Computed values

GaSe with Be impurities at 10^17.5 cm⁻³, grown at 600 °C under conditions corresponding to 0 on a scale from anion-poor (0) to anion-rich (1); r²SCAN; log₁₀ of the hole density in cm⁻³: 16.72; E_A − E_V: 0.178 eV; log₁₀ of the concentration of compensating charges in cm⁻³: 15.47; supersaturation (μ − μ_sat): 0.137 eV
NbLuPb2O6 (R3); HSE; calculated bandgap: 4.04 eV
Al–0.11 at.% Ca alloy (200 nm grain size, Σ5(310) GBs); PBE segregation energy in McLean's isotherm; residual solute content in the grains: 0.046 at%
SnLuKO4 (Pmmn); r²SCAN+rVV10; ρ: 5.66 g/cm³; formation energy ΔE_cp relative to the most competing phases: 89 meV atom⁻¹; cohesive energy (E_coh): 5.46 eV per atom
20 µm of 2H-C, doped to 4e15 cm⁻³; Band-to-band tunnelling model with HSE06 gap and PBE momentum matrix elements (remark: an upper limit); log₁₀ of the tunnelling current density J_t at the breakdown voltage: -20 A/cm²
Pt3B (P-31m); r²SCAN; volume: 13.6 Å3/atom
Rh3TiH (Pm-3m); r²SCAN+rVV10; ρ: 10.31 g/cm³; formation energy ΔE_cp relative to the most competing phases: -44 meV atom⁻¹; cohesive energy (E_coh): 5.53 eV per atom; density of states at the Fermi level: 0.39 per eV per atom
V2HfC (P4/nmm); r²SCAN+rVV10; highest magnetic moment on any atom: 0.98 Bohr magnetons; saturation magnetization: 0.00 T; absolute DOS spin polarization at E_F: 0.0 %; energy of the lowest non-ferromagnetic order relative to the ferromagnetic state: -25 meV per magnetic atom